Simulation summary

crystal, space group, system, method, remark, result
monoclinic HfO2, P21/c, "W on Hf's site next to a vacancy of Hf, net spin 0 μB at charge 0 and 1 μB at charge -1", DD-r2SCAN, "one charge is never the lowest (negative U); the carrier changes its orbital on the way; one vibration describes it poorly; the host also self-traps holes; such barriers missed their lab check, and real ones can be far lower", "classical activation energy for hole capture at charge -1, from the CC diagram 0.55 eV"
low-cristobalite SiO2(101) (single-silanol coverage: 4.9 nm⁻²), -, "band of the skeletal bend at C bonded to three C and Hf (3 modes per cell) at the reacting site after the step O-H* + Hf(MeCp)2Me(OMe) → O-Hf(MeCp)2(OMe)* + CH4, cell area 1.6 nm²", PBEsol, not checked against measurements; another conformer than in r2SCAN+rVV10; the product may have lower forms, per-cell infrared absorption intensity for light polarized normal to the surface 0.5 km/mol